Simulation summary

tetragonal intermetallic ZrAg<sub>6</sub>Al (P4/mmm, #123) by r2SCAN+SOC -> V/N 17.8 A^3/atom
rhombohedral Ca<sub>2</sub>In<sub>3</sub>MnS<sub>8</sub> (calcium indium manganese sulfide) (R-3m, #166) by SevenNet-l3i5 (machine-learned potential) -> V/N 24.2 A^3/atom
Au8Zn2Ga (C2/m) by r²SCAN -> V/N 17.0 A^3/atom
CaMg2As2O8 (R-3) by r²SCAN -> V/N 11.6 A^3/atom